DFT results

Task: estimate the G0W0+BSE result for a sheet of GaSeF (Pnnm, #58) (layer number N = 1).
Answer: binding energy Eb of the lowest-energy direct exciton 1.071 eV and first bright exciton energy EX 4.545 eV

Task: estimate the DFT-r2SCAN result for a neutral vacant Hg site (Va_Hg) in ordered Cd₀.₅Hg₀.₅Se (I4̄2d, #122) (32-atom supercell).
Answer: calculated largest energy gap near the Fermi level 0.479 eV and calculated gap between the highest occupied and lowest unoccupied levels 0.000 eV

Task: estimate the MACE-MPA-0 (machine-learned potential) result for TaRh₄Al₅ (P4/mmm, #123).
Answer: Voigt–Reuss–Hill shear modulus 95.87 GPa, Hill-averaged Young's modulus 248.0 GPa, c11 327.6 GPa, c12 133.2 GPa, c13 155.1 GPa and c33 263.8 GPa

Task: estimate the MS1 result for Pb substituting for In (Pb_In) in Hf₂TiInC (P2/m, #10) (1/6 substitution).
Answer: N(E) within ~0.4 eV of EF 0.620 states/eV per atom

Q: What does rVV10 give for Bi5SbSe2Te7 (Cm)?
A: The formation energy per atom is -0.3 eV atom⁻¹.

Task: estimate the PBEsol+DMFT result for LaNiSb₂ (P4/nmm, #129).
Answer: max. long-lived d moment (PM state) 0.072 μB and largest unscreened (instantaneous) d-shell local moment 0.956 μB

Task: estimate the DFT-r2SCAN result for Y4As3Te (Pmmm).
Answer: unit cell dimension a 4.161 Å, lattice parameter b 5.914 Å and lattice constant c 8.392 Å

Task: estimate the DFT-PBEsol result for a neutral C self-interstitial (Cᵢ) in MgLa₂CoC (P4/mmm, #123) (30-atom host supercell, chemical potentials taken from the elemental phases).
Answer: formation energy E_f -0.1 eV

Q: What does DFT-r2SCAN give for YbRu₂P₂ (I4/mmm, #139)?
A: The unit cell dimension a is 4.031 Å and the lattice constant c is 9.583 Å.

Q: What does DFT-r2SCAN give for neutral antisite Al on the Mg sublattice (Al_Mg) in MgAl₂Se₄ (I4̄, #82) (56-atom host supercell, chemical potentials taken from the elemental phases) (remark: doubtful)?
A: The formation energy E_f is 2.8 eV.

Task: estimate the DFT-r2SCAN result for WNi₅PtCu₅ (Cm, #8).
Answer: average volume per atom 12 A^3/atom

Task: estimate the vdW-DF-cx result for MgIr₂Sn₂ (P3̄m1, #164) (remark: doubtful: it includes the strain energy of another functional's geometry).
Answer: formation energy per atom -0.3 eV atom⁻¹